cyclic adsorbate cyclo[CH2CH2CH2CH2CH2CH2CHCH] on a Cu(111) slab | optB88-vdW//rev-vdW-DF2 (remark: the same calculation in rev-vdW-DF2 missed its lab check) | adsorption energy (negative if bound) -0.90 eV | formation energy (against CH4(g) and H2(g)) 5.92 eV
Mo-on-S substitutional defect in suspended monolayer 2H-MoS2 subjected to 4% equibiaxial tension | hybrid DFT (HSE06) (remark: not checked against measurements) | formation energy when neutral (from bcc Mo and α-S) 5.05 eV | formation energy when neutral (Mo-rich) 3.66 eV | formation energy when neutral (S-rich) 7.82 eV
gas-phase dissociative ionization e⁻ + Te(SMe)2 → Te(SMe)⁺ + SMe + 2 e⁻ | CCSD(T)//ωB97X-D3(BJ) (remark: not checked against measurements; a ground state's spin is unsure) | thermochemical threshold energy at 0 K 10.31 eV
Σ51 (551)[1-10] symmetric tilt grain boundary in rock-salt TiN | PBEsol + Landauer transport (remark: the same calculation in r2SCAN missed its lab check on pure metals' clean boundaries; its magnetic state is unsure) | specific resistance of one spin channel alone (spin up) 1.06 fΩ m² | specific resistance of one spin channel alone (spin down) 1.06 fΩ m²